Calculations on Nb₂AuC in R3̄m, rhombohedral with PBEsol yield a bulk modulus B0 of 211 GPa.